Computed values

PBEsol gives beta-NaFeO2-type MgSiN₂ an electron effective mass m* of 0.35 m0.